DFT results

InGaZnO4 in a low-density amorphous state at 5.24 g/cm³, O atom (bonded to 2 Ga and 1 Zn at 1.83 to 1.95 Å), melt-quench model no. 3, without defects by r2SCAN with semicore states (remark: such values missed their lab check; a learned potential made the glass) -> ¹⁷O C_Q 3.86 MHz
amorphous SiO2 with 4.1 OH per nm², tetrakis(dimethylamido)zirconium adsorbed on a full inhibitor layer of (dimethylamino)trimethylsilane (bound by SiMe3(NMe2) + H* → SiC3H9* + C2H7N; 2.8 per nm²), less one molecule per cell,, 1.45 nm² cell by transition-state theory on r2SCAN+rVV10 (remark: not checked against measurements; one patch of a glass that a learned potential made; the slab has a lower form; with estimated vibrations) -> activation energy for molecular desorption from the Arrhenius equation at 250 °C 0.66 eV, log10(A_des / s⁻¹) for molecular desorption at 250 °C 19.0, log10 k_des (k_des in s⁻¹) for desorption of the intact molecule at 150 °C 11.1, log10 k_des (k_des in s⁻¹) for desorption of the intact molecule at 250 °C 12.6